| Crystal | Space group | System | Method | Remark | Result |
|---|---|---|---|---|---|
| 1T-titanium(IV) telluride | - | -1% biaxial strain in the (11-20) plane | optB88-vdW | - | density of states within about 0.2 eV of the Fermi level 0.497 states/eV per atom; mean Fermi velocity 3.654 10⁵ m/s; energy relative to the unstrained cell 1.185 meV/atom; mean in-plane stress, positive in tension -0.711 GPa |
| GeSbTe3 | P2_1/m | +1.5% shear strain between [010] and [100] | r²SCAN+rVV10 | doubtful | density of states within about 0.2 eV of the Fermi level 0.529 states/eV per atom |
| Sr2Pd4As3Pb | P-4m2 | - | PBEsol | - | density of states within about 0.2 eV of the Fermi level 0.560 states/eV per atom |
| Cs2TaBr6 | P-3m1 | - | r²SCAN | - | density of states within about 0.2 eV of the Fermi level 1.130 states/eV per atom |
| TiZr2Cu | P4mm | - | LDA | - | density of states within about 0.2 eV of the Fermi level 0.750 states/eV per atom; mean Fermi velocity 2.391 10⁵ m/s |
| RuIr2Si2 | P-3m1 | - | r²SCAN | - | density of states within about 0.2 eV of the Fermi level 0.509 states/eV per atom; shear modulus (Hill average) 108.1 GPa; Young's modulus (Hill average) 283.9 GPa; elastic constant C11 418.0 GPa; elastic constant C12 183.5 GPa; elastic constant C13 198.1 GPa |
| WMoIr2Ru4 | Amm2 | on the lattice of WMoIr2Co4 | MGGAC | - | density of states within about 0.2 eV of the Fermi level 0.487 states/eV per atom |
| YNiLi | Pmma | on the lattice of YNiCu | TM | doubtful: the cell isn't fully relaxed | density of states within about 0.2 eV of the Fermi level 0.702 states/eV per atom |